Crystal  Symmetry  Functional  Principal EFG component Vzz at the Cr site [×10²¹ V/m²]  ηQ(Cr)  abs(CQ) for Cr [MHz]  Highest zero-field quadrupole resonance frequency of the Cr nuclei [MHz]  Principal EFG component Vzz at the Bi site [×10²¹ V/m²]  ηQ(Bi)
calcium bismuth chromium oxide Ca2BiCrO6  P21/m, monoclinic  r2SCAN+U  -1.59  0.10  5.77  2.89  18.3  0.40